Simulation summary

1. CsRbPtC2 (P3m1), (11-20) surface, 11.0 Å film: HSE06 surface energy γ 0.26 J m⁻²
2. CN2Ta3 (P-6m2): r2SCAN electronic density of states near the Fermi level (within about 0.4 eV) 0.365 states/eV per atom
3. Pt6PdSn (P4/mmm), neutral Pd vacancy, 32-atom cell: PBEsol electronic density of states near the Fermi level (within about 0.4 eV) 0.988 states/eV per atom
4. CaGa4NiPd2 (R-3m), (10-10) face, 3.6 Å thick: HSE06 electronic density of states near the Fermi level (within about 0.2 eV) 0.484 states/eV per atom
5. Nb6WRh (I4/mmm), (100) surface, 9.1 Å film: HSE06 (remark: doubtful: it includes the strain energy of another functional's geometry) surface energy γ 2.60 J m⁻²
6. In3MgY4, (100)-cut slab, t_film ≈ 10 Å, surface ∥ parent {110}_cubic, outermost In → Hg: HSE06 calculated energy band gap 0.00 eV
7. Ca2IrPt3Si4 (C222), zirconium dopant on a calcium site, 1-in-6 replacement: LDA (remark: doubtful: it includes the strain energy of another functional's geometry) substitution energy 0.37 eV
8. Li3AlCu12 (Im-3m): AM05 calculated energy band gap 0.00 eV
9. GeIrPr (Pnma): PBEsol+SOC electronic density of states near the Fermi level (within about 0.4 eV) 2.063 states/eV per atom, largest atomic spin magnetic moment 1.824 μB, highest atom-resolved orbital moment mL in absolute value 1.319 μB
10. Li2Rb2STe3Zn2 (C2): PBE0 calculated energy band gap 3.01 eV
11. N4Ta2TiW (P3m1): r2SCAN+D3(BJ)+SOC calculated energy band gap 0.00 eV
12. TaNiAl2 (P4/mmm), (110) surface, 4.0 Å film: HSE03+SOC (remark: doubtful: it includes the strain energy of another functional's geometry) surface energy γ 1.94 J m⁻²
13. Sc5SnTe5 (C2/m), (100) surface, 12.2 Å film: HSE06 calculated energy band gap 0.00 eV
14. HfTi3Ga2 (Pmc21), (010) surface, 8.3 Å film: MS-B86bl (remark: doubtful: it includes the strain energy of another functional's geometry) surface energy γ 2.10 J m⁻²
15. Sn7Y3 (Cmmm), (100) face, 6.5 Å thick: HSE06 calculated energy band gap 0.00 eV
16. V4Cr5 (I4/mmm), (110) surface, 6.1 Å film: r2SCAN+rVV10 calculated energy band gap 0.00 eV